{"compound": "HgPbTe2", "space_group": "P6_3mc, no. 186", "method": "WC", "harmonic mean of the directional hole effective masses [m_0]": 0.430}